Calculated properties

am-SiO2 with a surface OH concentration of 4.1 per nm², surface O atom (bonded to H and Si, and to Al of the adsorbate; donating an H bond to O; 1.5 Å below the adsorbate-free surface's top heavy atom) beside the adsorbed product of the step O-H* + O-AlMe(OiPr)* → (O)2Al(OiPr)* + CH4 (earlier: AlMe2(OiPr) monomer binds at O-H and loses Me as CH4), adsorbate coverage of 0.69 per nm² by r²SCAN+rVV10 (remark: one small patch, and a learned potential made the glass; the surface is metastable, as it has a lower form; the product may have lower forms) => bond length O-H 0.97 Å, bond length O-Si 1.72 Å, bond length O-Al (to the adsorbate) 1.94 Å, hydrogen-bond length from H to its acceptor (donated to O) 2.07 Å